Calculated properties

gallium(III) phosphide, Co replacing Ga, charge -1, 3 unpaired electrons; HSE06 (remark: its small supercell probably lowers the symmetry); d_Co–P (4 nearest P): 2.33 angstrom; Co–P bond-stretching force constant (4 nearest P neighbours): 5.8 eV/Å²